Computed values

AM05+U run on CuMgSrF8 in Cm, no. 8 (remark: doubtful: it includes the strain energy of another functional's geometry) finished: enthalpy of mixing ΔH_mix from the C2/m end members Mg2CuF8 and Sr2CuF8 = 20.52 meV per atom